Computed values

formula & space group & functional & remark & magnetic moment per atom [μB per atom] \\
\hline
Ti3W & P4/mmm, #123 & r2SCAN & - & 0.00 \\
ordered NbW0.5Mo0.5 & Immm, #71 & revTPSS & - & 0.00 \\
LaAu5Cd & I-4m2 & r2SCAN & - & 0.00 \\
Ba3MoN3 & P63/m, #176 & r2SCAN & - & 0.00 \\
Pb15CuZr16O48 & P1, #1 & r2SCAN & the magnetic order is undecided & 0.01 \\
kesterite-type copper magnesium tin sulfide & - & r2SCAN & - & 0.00 \\
Y2ScNi & Pnma, #62 & PBEsol & - & 0.00 \\
Nb5Te & Cmmm, #65 & r2SCAN+rVV10 & - & 0.00 \\